According to r2SCAN, SrHg3Ga in I4mm has a D_calc of 9.853 g/cm3, an average distance from each atom to its closest neighbor of 2.837 Å, a unit-cell edge length a of 4.734 Å, a lattice parameter c of 11.41 Å and an average distance from the Hg site to its first coordination shell of 2.857 Å.